DFT results

ZnGa2S2Se2 (P1, triclinic)
functional: PET-OMat-S (machine-learned potential)
bulk modulus: 40 GPa

USAs (P4/nmm, tetragonal), neutral S vacancy defect (v_S), 24-atom host supercell, chemical potentials taken from the elemental phases
functional: DFT-r2SCAN
formation enthalpy: 4.6 eV

Mg2MnSe3 (Imm2, orthorhombic), (100)-oriented surface, t_film = 6.3 Å
functional: DFT-HSE06
remark: not the ground state
electron affinity: 3.2 eV

CsCuCdSe2 (Cmme, orthorhombic)
functional: DFT-r2SCAN
bulk modulus: 20 GPa

Cs2CuAuCl2Br4 (I4/mmm, tetragonal), (100)-oriented surface, t_film = 11.2 Å
functional: HSEsol
remark: doubtful: it includes the strain energy of another functional's geometry
γ_surf: 0.1 J m⁻²

Hf6ZrTi2 (P6/mmm)
functional: DFT-PBEsol
enthalpy of formation: 0.1 eV atom⁻¹

CuTi2Te4 (I41/amd, tetragonal), Ag incorporated on the Cu sublattice (Ag_Cu), 1 out of 4
functional: DFT-r2SCAN
a-axis lattice constant: 8.088 Å
lattice constant c: 11.44 Å
mean dopant–neighbour distance over the 4 closest atoms: 2.682 Å
ΔV_atom/V_atom: 2.047 %

Ta3Ru4Al (P4/mmm, tetragonal)
functional: MACE-MPA-0 (machine-learned potential)
modulus of rigidity (Hill average): 60.38 GPa
Young's modulus (Voigt–Reuss–Hill average): 167.2 GPa
elastic modulus C11: 321.8 GPa
elastic modulus C12: 206.6 GPa
elastic modulus C13: 220.5 GPa
elastic modulus C33: 250.2 GPa

RbCrSe2 (P-3m1), (11-20) surface, 7.6 Å film
functional: DFT-r2SCAN
mean nearest-neighbor separation: 2.671 Å
height difference between the highest and lowest nuclei in the film: 7.064 Å
shortest nearest-neighbor distance: 2.404 Å

AgAuS (P21/m, monoclinic), As incorporated on the S sublattice (As_S), 1 out of 12
functional: MACE-MPA-0+D3(BJ) (machine-learned potential)
substitution energy: 0.8 eV

ScAgSn2Se4 (P2/m), Co substituting for Ag, 1 in 4
functional: DFT-r2SCAN
remark: doubtful: the cells may differ in a second way, such as a distortion that only some of them made, so their differences needn't come from the stated change
a-axis lattice constant: 7.101 Å
b lattice parameter: 4.042 Å
lattice constant c: 7.283 Å
mean dopant–neighbour distance over the 6 closest atoms: 2.832 Å
ΔV_atom/V_atom: 0.307 %

RuWO5 (Pmma), (100) surface, 9.6 Å film
functional: DFT-r2SCAN
mean nearest-neighbor separation: 1.842 Å
height difference between the highest and lowest nuclei in the film: 8.332 Å
shortest nearest-neighbor distance: 1.723 Å

Ca2CuN2 (I4/mmm), neutral Ca vacancy, 25-atom cell
functional: DFT-r2SCAN
N(E) within ~0.4 eV of EF: 0.660 states/eV per atom

Co6PdNi (P3m1, trigonal), Cu incorporated on the Co sublattice (Cu_Co) (site 5 of 6), 4.17% Cu-doped
functional: DFT-r2SCAN
N(E) within ~0.4 eV of EF: 0.785 states/eV per atom
spin polarisation near the Fermi level: -66.89 %
M_tot per cell: 46.21 μB
largest local spin magnetic moment μ_spin: 2.057 μB

Sr2Rh4Ga3Sn (P-4m2, tetragonal), neutral Sn on the Ga site (Sn_Ga) (4-fold site), 30-atom host supercell, chemical potentials taken from the elemental phases
functional: DFT-r2SCAN
formation enthalpy: 0.2 eV

Cr3WMo2C6 (P3m1, trigonal), neutral C vacancy defect (v_C) (site 4 of 6), 48-atom host supercell, chemical potentials taken from the elemental phases
functional: DFT-r2SCAN
formation enthalpy: 2.0 eV

Ti3Ir2Pd (P4/mmm, tetragonal)
functional: DFT-PBEsol
elastic modulus C33: 304.4 GPa
elastic modulus C44: 79.48 GPa
Poisson's ratio (Voigt–Reuss–Hill average): 0.346
longitudinal sound velocity vl (polycrystalline): 5.152 km/s
transverse elastic wave velocity in the polycrystal: 2.498 km/s
Debye temperature from elastic wave velocities: 340.5 K

InNbO4 (P2/c), Ga substituting for Nb, 1 in 4
functional: DFT-HSE06
a-axis lattice constant: 4.809 Å
b lattice parameter: 5.806 Å
lattice constant c: 5.167 Å
mean dopant–neighbour distance over the 6 closest atoms: 1.978 Å
ΔV_atom/V_atom: 0.076 %

Ga6NP5 (P3m1, trigonal), neutral Ga vacancy defect (v_Ga) (site 6 of 6), 48-atom host supercell, chemical potentials taken from the elemental phases
functional: DFT (LDA)
remark: doubtful: it includes the strain energy of another functional's geometry
formation enthalpy: 3.9 eV

Hf6CuZn5 (Immm, orthorhombic), (001)-oriented surface, t_film = 13.8 Å
functional: rev-vdW-DF2
N(E) within ~0.2 eV of EF: 0.785 states/eV per atom

LaZrCu (Cmcm, orthorhombic), (001)-oriented surface, t_film = 4.9 Å
functional: BLYP
remark: doubtful: it includes the strain energy of another functional's geometry
γ_surf: 0.9 J m⁻²

In6Ga2N5As3 (P3m1)
functional: BEEF-vdW
N(E) within ~0.4 eV of EF: 0.112 states/eV per atom

PdAsO4 (I41md), (110) surface, 6.9 Å film
functional: DFT-PBEsol
electron work function: 7.1 eV

La3Li3Bi2Sb2 (I-4)
functional: DFT-HSE06
computed electronic band gap: 0.7 eV